When K2AgSbCl6 (Fm-3m) is calculated with PET-MAD-S 1.6+D3(BJ) (machine-learned potential), the volume is 29.0 Å³/atom.
When W2Re (Fmmm) is calculated with EAM (force field), the volume is 14.9 Å³/atom.